MgCdZn₂S₄ (space group P3m1), +1.5% uniaxial strain along [11-20]
functional: PBE+D3(BJ)
hole mass (harmonic mean over directions): 0.546 m_e
energy relative to the unstrained cell: 1.028 meV/atom
uniaxial stress, positive in tension: 0.927 GPa

YSc₂Al₃N₆ (space group Amm2)
functional: DFT-r2SCAN
hole mass (harmonic mean over directions): 0.482 m_e

HfZrN2O (space group Cm)
functional: DFT-r2SCAN
hole mass (harmonic mean over directions): 0.907 m_e

Pb3HfTi2O9 (space group P4/mmm)
functional: DFT-PBE
remark: doubtful
hole mass (harmonic mean over directions): 0.452 m_e

2H-CuScO₂, -3% biaxial strain in the (0001) plane
functional: GLLB-SC
remark: doubtful
hole mass (harmonic mean over directions): 5.694 m_e

ZnTe (space group P3m1)
functional: DFT-r2SCAN
hole mass (harmonic mean over directions): 0.237 m_e
experiment: ZnTe (F-43m): hole mass = 0.65 m_e (298 K)

GaAlO₃ (space group Cm), -1% uniaxial strain along [010]
functional: DFT-PBE
hole mass (harmonic mean over directions): 3.617 m_e
energy relative to the unstrained cell: 1.017 meV/atom
uniaxial stress, positive in tension: -2.963 GPa

Sr3VMnO8 (space group R3m)
functional: DFT-PBEsol
hole mass (harmonic mean over directions): 3.314 m_e
largest spin moment on one atom: 1.581 μB